Simulation summary

silanol-terminated SiO₂ (α-cristobalite, (101) face) with 4.9 single ≡Si–OH sites per nm², C atom (in C9H23HfN2O; bonded to 3 H and N; 3.9 Å above the adsorbate-free surface's top heavy atom) of the adsorbed product of the step O-Hf(NEtMe)3* + iPrOH → O-Hf(NEtMe)2(OiPr)* + HNEtMe (earlier: Hf(NEtMe)4 binds at O-H and loses NEtMe as HNEtMe), surface coverage 0.61 nm⁻² | r2SCAN ΔSCF on r2SCAN+rVV10 geometries (remark: not checked against measurements; the product may have lower forms) | core-level C 1s binding-energy shift (relative to C bonded to 3 H and N in gaseous Hf(NEtMe)4): -0.13 eV | initial-state part of the C 1s shift (relative to C bonded to 3 H and N in gaseous Hf(NEtMe)4): 0.25 eV | final-state (screening) part of the C 1s shift (relative to C bonded to 3 H and N in gaseous Hf(NEtMe)4): -0.38 eV